Calculated properties

Within HLE17, MgHg2Zn3Te6 [Pmm2] (at 4 GPa) is found to have a computed minimum direct band gap of 1.323 eV.

trigonal ordered BaAl0.5Ga0.5SnH [P3m1, trigonal] (uniaxially strained by +2.25% along [0001], zero transverse strain) was studied in GLLB-SC, where its computed minimum direct band gap equals 0.679 eV.

Within HSE, orthorhombic IrSbTe [Pmn2_1, orthorhombic] is found to have a computed minimum direct band gap of 1.469 eV and a median optical transition energy of 3.783 eV.

Within HISS+SOC, triclinic C8H5ClN2O6 [P-1, triclinic] is found to have a computed minimum direct band gap of 4.217 eV.

Within SCC-DFTB+LJ (tight binding), monoclinic C14H8O2 [P2_1/c, monoclinic] (at a pressure of 0.5 GPa) is found to have a computed minimum direct band gap of 2.218 eV.

Within HSE, tetragonal ordered Sc0.25In0.25Al0.5N [P4/mmm, tetragonal] (using the ScInGa2N4 cell parameters) is found to have a computed minimum direct band gap of 2.908 eV.

Within GW (G₀W₀@PBEsol), layered hexagonal MgMoN2 ((0001)-plane biaxial strain: +3%, cell clamped out of plane) is found to have a computed minimum direct band gap of 1.955 eV.

Within LC-ωPBE, cubic Cu3N [Pm-3m, cubic] (biaxial ε∥ = -0.8%, (110) plane) is found to have a computed minimum direct band gap of 5.651 eV. In experiments on Cu3N (Pm-3m), the smallest direct gap is 2.21 eV (film, deposited in pure N2 at 3.5 Pa, Tauc plot).

LuInS3 [Cmc21] (on the lattice of ScInS3) was studied in HSE06+D3(BJ), where its computed minimum direct band gap equals 2.963 eV and its median optical transition energy equals 6.894 eV.

Within HSE, stannite Cu2HgGeS4 [I-42m] is found to have a computed minimum direct band gap of 1.178 eV. In the lab, Cu2HgGeS4 (high-temperature orthorhombic, Pmn21) shows a band gap of 1.6 eV.

Within DFT-LDA, trigonal ordered AlP0.5As0.25Sb0.25 [P3m1, trigonal] is found to have a computed minimum direct band gap of 0.425 eV.

monoclinic RhSnTe [P2_1/c, monoclinic] (biaxial ε∥ = -1.5%, (010) plane) was studied in r2SCANh, where its computed minimum direct band gap equals 0.815 eV.

Within HSE, rhombohedral B7As3Sb4 [R3, rhombohedral] (biaxial ε∥ = -3.6%, (0001) plane) is found to have a computed minimum direct band gap of 2.304 eV, a hole effective mass (harmonic mean over directions) of 0.240 m0 and a mean biaxial stress (tension positive) of -13.57 GPa.

rhombohedral AlBN2 [R3m, rhombohedral] (using the GaBN2 cell parameters) was studied in SCAN, where its computed minimum direct band gap equals 4.544 eV.

SnC2O4 [C2/c] was studied in mBJ, where its computed minimum direct band gap equals 3.513 eV.

monoclinic Zn3Mg3Se5Te [C2/m, monoclinic] was studied in HSE, where its computed minimum direct band gap equals 0.544 eV.